First-principles data

According to HSE06+BSE, pyrochlore Lu2Ti2O7 [Fd-3m] has a refractive index n at 589 nm with electron-hole interaction of 2.429.
According to r²SCAN, tetragonal ZnPd6Hf [#123] (+1.5% equibiaxial strain in (001), other strain components zero) has an average DOS within approximately ±0.2 eV of the Fermi level of 0.743 states/eV per atom, an E_strain of 7.619 meV/atom and an average in-plane stress (σxx + σyy)/2 (tensile > 0) of 5.144 GPa.
According to PBEsol, rhombohedral BiCsTe2 [#160] has a volume of 39.8 Å³ per atom.
According to PBEsol, tetragonal PbSr3Se4 [#123] ((001) biaxial strain, ε = -0.5%) (remark: doubtful) has a static dielectric constant of 33.2.
At the r2SCAN+D3(BJ)-ATM level, Sn2OFBr [Cmme] (+3.6% shear strain between [010] and [001]) shows a static dielectric constant of 42.5.
According to HSE06, trigonal Ga3In3P4Sb2 [#156] has a calculated VBM–CBM gap of 0.00 eV.
At the PET-MAD-S 1.6+D3(BJ) (machine-learned potential) level, tetragonal ordered InSb0.5As0.5 [#115] shows an E_f of -0.26 eV atom⁻¹.
According to r2SCAN-L, InAlAsBi [Pmmn] (remark: doubtful: it includes the strain energy of another functional's geometry) has an E_f of -0.04 eV atom⁻¹.
According to r2SCAN+D3(BJ), WHfS4 [P-6m2] (remark: without LO-TO splitting) has a highest optical phonon frequency at Γ of 417 cm-1.
According to r2SCAN+D3(BJ), monoclinic SnZrTiS6 [#8] has a volume of 21.9 Å³ per atom.
At the vdW-DF-cx level, rhombohedral SnCu2Sb [#160] (same cell size and shape as Au2SnSb) shows a calculated VBM–CBM gap of 0.00 eV.
At the r²SCAN level, tetragonal MoTa2Si [#131] shows a calculated VBM–CBM gap of 0.00 eV.
At the HSE06 level, cubic AlAuHf [#216] shows a calculated VBM–CBM gap of 0.98 eV.
According to r²SCAN, FrNiH [Cmcm] has an average DOS within approximately ±0.2 eV of the Fermi level of 0.359 states/eV per atom.
At the HISS+SOC level, K2GeCl6 [I4/m] shows a calculated VBM–CBM gap of 3.93 eV.
According to vdW-DF2, rhombohedral Sn2SrN2 [#166] has a calculated lowest direct band-gap energy E_dir of 0.616 eV.